First-principles data

(Y, Ta) co-doped monoclinic Hf0.5Zr0.5O2 (P21/c) with 6.25% Y and 6.25% Ta on the cation sites, relaxed lattice parameters and positions (zero stress), one Hf14Zr14Y2Ta2O64 SQS, no configurational averaging by r2SCAN+rVV10 → monoclinic angle β 99.2 deg, volume per cation site 34.79 Å³